Computed values

| crystal | system | theory | remark | E_seg^surf for solute left on TaN after separation (reference: substitutional site in bulk CoSi2, negative if bound) [eV] |
|---|---|---|---|---|
| Ta substituting for Si at the coincidence interface of Si-terminated CoSi2(111) with Ta-terminated WC-type TaN(0001) | 1 solute per 0.86 nm², 7:12 surface unit cell match, twist angle 10.9°, TaN strain -2.2% and -2.2% | r2SCAN | not checked against measurements; an idealized interface, with no sites tried inside the TaN; the conductor would break within itself first | 2.88 |